First-principles data

amorphous HfO2 with 6.7 OH per 100 Å² of surface, reaction O-[C3H9Si]* + InMe3 → O-InMe2* + [C3H9Si]Me (InMe3 = trimethylindium) at a full inhibitor layer of (dimethylamino)trimethylsilane (bound by SiMe3(NMe2) + H* → SiC3H9* + C2H7N; 2.5 per nm²), simulation cell cross-section 1.19 nm² / ωB97M-V//r2SCAN+rVV10 (remark: not checked against measurements; one patch of a glass that a learned potential made) / reaction energy before product desorption, relative to the separated reactants -0.97 eV / reaction energy from the separated reactants to the separated products -0.39 eV